Calculated properties

compound  space group  case  expt.  method  remark  result
CaLa₂O₄  Fd3̄m  -  -  BEEF-vdW  -  formation energy -3.28 eV per atom
C4H14F2CoN2O6  P21/c  -  -  r2SCAN  -  net magnetic moment 0.10 μB per atom
NiAg₆  R3̄m  -  -  PBEsol  -  density 10.59 g/cm³; mean distance to the nearest neighbour 2.681 Å; lattice constant a 4.472 Å; lattice constant c 19.18 Å; mean distance from the Ni site to its 8 nearest neighbours 2.715 Å
LiFeSe2  P63mc  -  -  SevenNet-0 (machine-learned potential)  -  shear modulus (Hill average) 18.71 GPa; Young's modulus (Hill average) 50.53 GPa; energy relative to the I41/amd structure -58.14 meV/atom; Poisson's ratio (Hill average) 0.350; longitudinal speed of sound in a polycrystal 3.917 km/s; transverse speed of sound in a polycrystal 1.881 km/s
HfSi₅N₈  I4̄  (001) plane strained biaxially by +1%  -  HSE06  -  lattice constant a 6.714 Å; lattice constant c 6.487 Å; density 4.894 g/cm³; mean distance to the nearest neighbour 1.755 Å; shortest distance from N to its first shell of neighbours 1.705 Å; longest distance from N to its first shell of neighbours 1.816 Å
I₂Br  C2  +0.5% [100] uniaxial strain  -  HSE06+D3  doubtful: it relaxed to a cell whose proportions differ from the given one's by over 8%  calculated smallest direct gap 2.531 eV; hole mass (harmonic mean over directions) 1.172 m_e; energy relative to the unstrained cell 0.164 meV/atom; uniaxial stress, positive in tension 0.005 GPa
FeAlSi2  Cmcm  +3% uniaxial strain along [001]  -  r2SCAN  -  lattice constant a 3.435 Å; lattice constant b 8.313 Å; lattice constant c 7.283 Å; density 4.439 g/cm³; mean distance to the nearest neighbour 2.361 Å; shortest distance from Al to its first shell of neighbours 2.355 Å
Ti  Fm-3m  -  Ti (P63/mmc): bulk modulus 109.4 GPa (isothermal, piston-cylinder compression)  rev-vdW-DF2  -  bulk modulus 111 GPa